{"formula": "K3FeAs2 (potassium iron arsenide)", "sg": "Ibam", "xc": "r2SCAN+rVV10", "electric field gradient (EFG) Vzz at iron nuclei [×10²¹ V/m²]": -0.77, "(Vxx − Vyy)/Vzz at the Fe site": 0.77, "electric field gradient (EFG) Vzz at arsenic nuclei [×10²¹ V/m²]": -5.20, "(Vxx − Vyy)/Vzz at the As site": 0.19, "magnitude of CQ(As) [MHz]": 39.1, "position of the highest-frequency peak in the arsenic NQR spectrum [MHz]": 19.7}
{"formula": "Ba-Ag-Zn-Al compound Ba2AgZn2Al", "sg": "Ibam", "xc": "DFT (r2SCAN)", "occupation n_3p per Al atom": 3.2, "aluminum 3p band centre (filled states only, Fermi level at zero) [eV]": -2.31}
{"formula": "Ti-Pd-Au compound TiPd6Au5", "sg": "Cmmm", "xc": "DFT (r2SCAN)", "ε1 at 633 nm": -11, "ε″(633 nm)": 29}
{"formula": "BaFe2Nb4O14 (barium iron niobium oxide)", "sg": "P-1", "xc": "r2SCAN+U", "formation energy per atom [eV per atom]": -2.65}